Computed values

Compound	Space group	System	expt.	Functional	Remark	Calculated smallest direct gap [eV]
BeTe	F-43m	-	smallest direct gap 4.1 eV (zinc blende, 300 K, optical reflection)	GW (G₀W₀@PBE)	-	4.676
Ru4SiGe3	R3	on the lattice of Co4SiGe3	-	HSE06	doubtful: the step to a band edge, which was taken from another method's bands, may not hold here	0.659
SnSi₄C₅	P3m1	-	-	GFN1-xTB (tight binding)	-	2.641
PbSiP₂	P3m1	-1.6% biaxial strain in the (0001) plane	-	PBE+D3	doubtful: the gap is so narrow that the bands may be crossed or inverted	0.949
YInN2	P3m1	on the lattice of ScInN2	-	HSEsol	-	2.128
trigonal K₂GeF₆	-	+1.5% uniaxial strain along [0001], other dimensions held	-	LDA	-	6.167
Bi2Br3I3	-	sheet, +4.8% uniaxial strain in its plane, at right angles to a shortest lattice vector, other dimensions held	-	HSE06@PBE	-	3.473
SnGe₂O₆	C2	-	-	LDA	doubtful: it relaxed to a cell whose proportions differ from the given one's by over 8%	2.315